Simulation summary

[r²SCAN+SOC] Sn2In3AgAu3 (space group C222_1): DOS within ~0.4 eV of E_F = 0.348 states/eV per atom
[r²SCAN] thallium lead triiodide (TlPbI3) (space group Cmcm): m_e* = 0.37 m0